Simulation summary

CuIn2 (R-3m, rhombohedral); PBEsol; calculated bandgap: 0.0 eV
CaPdAgZn (R3m, rhombohedral); r2SCAN+SOC; calculated bandgap: 0.0 eV
Cs2SeI4 (I4/mmm, tetragonal); WC; calculated bandgap: 1.5 eV
Co4PtAl5 (P4/mmm); HSE06; calculated bandgap: 0.0 eV
K3GeSe3 (C2/m, monoclinic); evGW@r2SCAN; calculated bandgap: 4.1 eV
CsLaS2 (R3m, rhombohedral); vdW-DF; calculated bandgap: 2.7 eV
InGaAl2P3As (Cm, monoclinic); HSE06; calculated bandgap: 2.1 eV
KRbIn2As2O (Cm, monoclinic), sheared by +2.25% between the [010] and [100] axes; WC; calculated bandgap: 0.7 eV
RbNa2SbO4 (I-42m), +1% biaxial strain in the (001) plane; HSE06; calculated bandgap: 4.4 eV
Zn2Cd2SeS2Te (Cm, monoclinic); HISS; calculated bandgap: 1.9 eV
CoAuIn3 (P3m1, trigonal), under 3 GPa pressure; r2SCAN; calculated bandgap: 0.0 eV
SrMgCu2 (R3m, rhombohedral), fixed SrMgZn2 cell; optB88-vdW; calculated bandgap: 0.0 eV
Sc2TeSe (P-6m2, hexagonal), +1.5% axial strain in the [0001] direction; rSCAN; calculated bandgap: 0.0 eV
HfSeHI (Cm, monoclinic); HSEsol; calculated bandgap: 2.4 eV
LiNbO2 (P63/mmc, hexagonal), (10-10) biaxial strain, ε = +1%; HISS; calculated bandgap: 2.6 eV
Ag2HgBr2I2 (P1, triclinic), (010) biaxial strain, ε = -0.75%; revM11; calculated bandgap: 6.7 eV